[CCSD(T)//ωB97X-D3(BJ)] gaseous TaCl2, name: tantalum dichloride (remark: not checked against measurements; a ground state's spin is unsure): vertical ionization energy = 8.09 eV, adiabatic ionization energy = 7.82 eV, vertical electron affinity = 1.59 eV, adiabatic electron affinity = 1.62 eV, anion vertical detachment energy = 1.66 eV